Computed values

At the a collision-limit estimate on ωB97M-V//PBE0-D3(BJ) level, the gas-phase reaction Ge(hmds)2 → Ge(hmds) + hmds (hmds: bis(trimethylsilyl)amido) (remark: not checked against measurements) shows a log10(k∞,max/s⁻¹) at 200 °C of -15.9, a log10(k∞,max/s⁻¹) at 300 °C of -9.2 and a log10(k∞,max/s⁻¹) at 400 °C of -4.5.
At the a collision-limit estimate on CCSD(T)//PBE0-D3(BJ) level, the gas-phase reaction ZnBr2 → ZnBr + Br (remark: not checked against measurements) shows a log10(k∞,max/s⁻¹) at 200 °C of -25.1, a log10(k∞,max/s⁻¹) at 300 °C of -17.8 and a log10(k∞,max/s⁻¹) at 400 °C of -12.6.